Computed values

When a neutral Se monovacancy (site 3 of 6) in Ga$_2$RaSiSe$_6$ in P1 (30-atom simulation cell, with respect to the elemental phases) is calculated with r2SCAN, the ΔE$_f$ is 2.12 eV. When a thin (110)-oriented layer of Mg$_3$Sr$_4$ (ca. 9 Å thick, outermost magnesium exchanged for aluminum) is calculated with PBEsol, the E$_{vac}$ − E$_F$ is 2.65 eV. We ran r2SCAN on a neutral Fe vacancy in Cr2FePt9 in P4/mmm (48-atom cell) and found that its mean density of states in a window of roughly ±0.4 eV centred on E$_F$ is 0.965 states/eV per atom, its spin polarization around the Fermi energy is 37.85 %, its total spin magnetic moment of the cell is 39.03 μB and its maximum spin magnetic moment on a single atom is 3.612 μB. When the (001) surface of SrScAgTe3 in P21/m (9.5 Å film) is calculated with PBEsol, the surface formation energy is 0.30 J/m². We ran PBEsol on Mn2FePtNi2 in P4mm and found that its transverse sound velocity v$_t$ of the polycrystalline aggregate is 2.732 km/s and its Debye temperature from elastic constants is 393.9 K. We ran HISS on a thin (100)-oriented layer of Al$_3$Ti$_2$ (≈8-Å-thick layer, film plane {110} in the underlying cubic frame, outermost Al exchanged for Si) and found that its mean density of states in a window of roughly ±0.2 eV centred on E$_F$ is 0.469 states/eV per atom. When the (010) InAg$_3$La$_3$ surface in P$\bar{1}$ (11.2 Å thick film) is calculated with PBEsol, the mean density of states in a window of roughly ±0.2 eV centred on E$_F$ is 1.202 states/eV per atom. When CaPtPdGa5 in Imm2 is calculated with PBEsol, the mean atomic volume is 18.0 Å³ per atom. We ran r2SCAN on the (100) IrMgP surface in Pnma (9.5 Å thick film) and found that its average nearest-neighbor distance is 2.407 Å, its slab thickness between the outermost nuclei is 10.20 Å and its shortest nearest-neighbor distance is 2.219 Å. We ran MS-B86bl on Cd incorporated on the Ga sublattice in Ga$_2$Mg$_5$Ca in Immm (site fraction 1/6) (remark: doubtful: it includes the strain energy of another functional's geometry) and found that its substitution energy E$_{sub}$ is 0.16 eV. When a freestanding sheet of monoclinic Sb₄SSeTe₄ in Cm (2-layer slab) is calculated with LDA (remark: doubtful), the ionization energy is 4.68 eV. When GaIn in Cmmm is calculated with r2SCAN, the density ρ is 6.905 g/cm³, the average nearest-neighbor distance is 3.037 Å, the average bond length from In to its 12 closest atoms is 3.162 Å and the average bond length from Ga to its 12 closest atoms is 3.162 Å. When the (010) PdCs$_2$S$_2$ surface in Immm (11.0 Å thick film) is calculated with LDA, the E$_{vac}$ − E$_{CBM}$ is 3.27 eV. When Sc substituting for Ca in CaPd4P2 in P42/mnm (1 in 4) is calculated with N12, the mean density of states in a window of roughly ±0.4 eV centred on E$_F$ is 0.531 states/eV per atom. When Ge incorporated on the Al sublattice (site 7 of 7) in Al$_7$As$_5$Sb$_2$ in R3m (site fraction 1/21) is calculated with HSE06, the computed HOMO-LUMO gap is 0.000 eV. When Ag$_2$TiHf in Cmm2 is calculated with r2SCAN, the mean density of states in a window of roughly ±0.4 eV centred on E$_F$ is 0.540 states/eV per atom, the Voigt–Reuss–Hill shear modulus is 54.10 GPa, the Young's modulus (Voigt–Reuss–Hill average) is 142.0 GPa, the Poisson's ratio from the Hill-averaged bulk and shear moduli is 0.313, the longitudinal acoustic velocity (polycrystalline average) is 4.423 km/s and the transverse sound velocity v$_t$ of the polycrystalline aggregate is 2.309 km/s. When the (100) plutonium oxybromide surface in P4/nmm (10.1 Å thick film) is calculated with HSEsol (remark: doubtful: it includes the strain energy of another functional's geometry), the surface formation energy is 0.62 J/m². We ran HISS+SOC on Pb2SnSe2Te in P3m1 and found that its computed widest band gap in the vicinity of the Fermi level is 0.409 eV and its computed HOMO-LUMO gap is 0.409 eV. We ran r2SCAN on a thin (11$\bar{2}$0)-oriented layer of CoRuNb (ca. 8 Å thick, outermost cobalt exchanged for aluminum) and found that its mean density of states in a window of roughly ±0.2 eV centred on E$_F$ is 0.662 states/eV per atom. When Cs incorporated on the Rb sublattice in Mg$_2$NaRbP$_2$ in P4mm (site fraction 1/8) is calculated with PBEsol, the substitution energy E$_{sub}$ is 0.05 eV. We ran LDA on the (11-20) surface of HfZrAsP in R3m (5.5 Å film) and found that its E$_{vac}$ − E$_F$ is 4.17 eV. We ran PET-OMat-S (machine-learned potential) on Sn incorporated on the Bi sublattice (site 1 of 3) in Bi$_4$Zr$_3$Hf in Pmmn (site fraction 1/16) and found that its substitution energy E$_{sub}$ is 0.34 eV. We ran HSE06 on the (11$\bar{2}$0) GaInP$_2$ surface in R$\bar{3}$m (6.0 Å thick film) and found that its computed band-gap energy is 0.59 eV. Experimentally, GaInP2 (phase not stated) has a band gap of 1.83 eV (p-type). When the (110) niobium(III) oxide surface in C2/c (8.8 Å thick film) is calculated with r2SCAN, the average nearest-neighbor distance is 2.012 Å, the slab thickness between the outermost nuclei is 8.337 Å and the shortest nearest-neighbor distance is 1.919 Å. When FeRu$_2$Ti$_3$ in P4/mmm is calculated with HSE06 (remark: doubtful: it includes the strain energy of another functional's geometry), the ΔH$_f$ is -0.67 eV per atom. When the (111) surface of NbRh3 in Pm-3m (11.1 Å film) is calculated with HSE12+SOC, the computed band-gap energy is 0.00 eV. We ran r2SCAN+SOC on the (11$\bar{2}$0) WNbTa$_2$C$_3$ surface in R3m (6.2 Å thick film) (remark: doubtful: it includes the strain energy of another functional's geometry) and found that its surface formation energy is 3.27 J/m². When GaSc$_4$N$_3$ in P6$_3$/mmc is calculated with r2SCAN+SOC, the mean density of states in a window of roughly ±0.4 eV centred on E$_F$ is 0.214 states/eV per atom. We ran BLYP on the (010) LaO$_2$ surface in Immm (13.2 Å thick film) and found that its computed min. direct gap is 3.124 eV. When VSe$_2$H in R3m is calculated with r2SCAN+rVV10, the onset energy of strong light absorption (abs. coeff. 10/μm) is 1.889 eV, the 589 nm reflectivity is 50.17 %, the RI at 589 nm is 5.476, the optical constant k at λ = 589 nm is 1.420, the RI at 193 nm is 1.132 and the optical constant k at λ = 193 nm is 1.746. When a sheet of WMo3Se4Te4 in Cm (2 layers) is calculated with rVV10, the cleavage energy E$_{cl}$ is 0.52 J/m². We ran HSE06 on a neutral Co-on-Si antisite (3-fold site) in Co2Hf3Si4 in C2/m (27-atom cell, from the pure elements) (remark: doubtful: it includes the strain energy of another functional's geometry) and found that its ΔE$_f$ is 1.00 eV.